DFT results

We ran DFT-LDA on CoAu2SnIn in P3m1 (spins ferromagnetic) and found that its net magnetic moment is 0.1 μB/atom.

When F6RhTl2 in #225 (uniaxially strained by -3% along [110]) is calculated with rev-vdW-DF2, the net magnetic moment is 0.1 μB/atom.

We ran PBEsol+U on Cd6S5Se in #157 and found that its theoretical band gap is 0.9 eV.

When WSi in P213 (+1.5% uniaxial strain along [111]) is calculated with r2SCAN meta-GGA, the density of states within about 0.2 eV of the Fermi level is 0.550 states/eV per atom, the energy relative to the unstrained cell is 3.517 meV/atom and the uniaxial stress, positive in tension is 5.232 GPa.

When C4H9N7 in #11 (4 GPa) is calculated with EV93 (remark: doubtful), the hole mass (harmonic mean over directions) is 6.962 m_e.

When AlTaTi in #194 is calculated with HSE06 hybrid DFT, the density of states within about 0.2 eV of the Fermi level is 0.215 states/eV per atom.

We ran HSE06 hybrid DFT on CuHfSi2 in #129 and found that its elastic constant C44 is 121.0 GPa, its Poisson's ratio (Hill average) is 0.237, its longitudinal speed of sound in a polycrystal is 5.654 km/s, its transverse speed of sound in a polycrystal is 3.320 km/s and its elastic Debye temperature is 442.7 K.

We ran DFT-LDA on Ba2MgS4Sr in #10 and found that its hole mass (harmonic mean over directions) is 0.461 m_e.

When AuCsSe2 in #127 (2 GPa) is calculated with AK13, the mean electron effective mass is 0.79 m_e.

When Cu2VTe3 in P21/m is calculated with PBEsol+DMFT, the largest lasting moment of a d shell in the paramagnet is 1.639 μB, the largest instantaneous moment of a d shell is 2.374 μB and the mass enhancement of the quasiparticles is 2.983.

We ran r2SCAN+D3(BJ) on C13H9BrN2O2Se in #14 and found that its formation energy is -0.1 eV/atom.

We ran MACE-MPA-0 (machine-learned potential) on Li7NbO6 in #146 (-1% (11-20) biaxial strain) and found that its energy relative to the unstrained cell is 1.083 meV/atom and its mean in-plane stress, positive in tension is -1.823 GPa.

When NbV5 in Cmmm is calculated with r2SCAN meta-GGA, the volume is 14 Å³/atom.

We ran r2SCAN+D4 on O in #136 and found that its theoretical band gap is 2.3 eV.

When Sc2Mn3Fe in P63/mmc is calculated with SevenNet-l3i5 (machine-learned potential), the formation energy is -0.2 eV/atom.

When H2La2STe in #164 is calculated with MVS, the hole mass (harmonic mean over directions) is 0.740 m_e.

Experiment gives unstrained Ru (hexagonal, P63/mmc) a band gap of 0 eV (a metal, no gap). We ran sX-LDA on hexagonal close-packed Ru (-1.6% (0001) biaxial strain) and found that its theoretical band gap is 0.0 eV.

We ran DFT (PBEsol) on Cd2HgMg2S4Se in #5 (56% unlike-species pairs, C2 ordering) and found that its energy relative to the Imm2 order is 1.247 meV/atom.

When Cd3HgSe4 in #25 is calculated with r2SCAN meta-GGA, the volume is 29 Å³/atom.

When Mn2Fe3Co5 in P4/mmm (at 3 GPa) is calculated with DFT (PBEsol), the change in volume is -1.369 %.

When CoFe3N4 in #7 is calculated with MACE-MPA-0 (machine-learned potential), the volume is 9 Å³/atom.

We ran r2SCAN+rVV10 on Al2C2NNb5 in #166 (remark: doubtful: it includes the strain energy of another functional's geometry) and found that its formation energy is -0.8 eV/atom.

When AuI4Tl in #12 (1 GPa) is calculated with HSE06 hybrid DFT, the volume is 40 Å³/atom.

When FeHf2In in #123 is calculated with PBEsol+SOC, the density of states within about 0.2 eV of the Fermi level is 0.942 states/eV per atom and the largest spin moment on one atom is 0.001 μB.

When wurtz-stannite AgCd2GaS4 (uniaxially strained by -1.2% along [001]) is calculated with PBEsol+D3(BJ), the hole mass (harmonic mean over directions) is 0.416 m_e.

When GaNi4SbSn2 in #139 is calculated with PET-OMat-S (machine-learned potential), the formation energy is 0.1 eV/atom.

When Ba2ZnB2O6 in R-3m is calculated with MACE-MPA-0+D3(BJ) (machine-learned potential) (remark: doubtful: the cell is unstable against strain in DFT), the elastic constant C11 is 97.97 GPa, the elastic constant C12 is 234.1 GPa, the elastic constant C13 is 43.34 GPa, the elastic constant C33 is 105.4 GPa and the elastic constant C44 is -32.55 GPa.

When As2S2Se in #166 (at the lattice parameters of Sc2S2Se) is calculated with HSEsol, the theoretical smallest direct gap is 1.202 eV and the hole mass (harmonic mean over directions) is 0.578 m_e.

When Ag2CaS4Sn in #121 is calculated with DFT (PBEsol), the theoretical smallest direct gap is 0.967 eV.

We ran r2SCANh on Ba2N4TiZr in #99 and found that its theoretical band gap is 1.8 eV.

When Mg2Hg3ZnS6 in P3m1 is calculated with r2SCAN meta-GGA, the volume is 24 Å³/atom.

We ran MACE-MPA-0 (machine-learned potential) on AgCo3NbNi in #8 (42% unlike-species pairs, Cm ordering) and found that its shear modulus (Hill average) is 86.42 GPa, its Young's modulus (Hill average) is 226.7 GPa, its highest zone-centre vibration of the computed cell is 306.8 cm⁻¹, its energy relative to the R3m order is -1.765 meV/atom, its Poisson's ratio (Hill average) is 0.311 and its longitudinal speed of sound in a polycrystal is 5.791 km/s.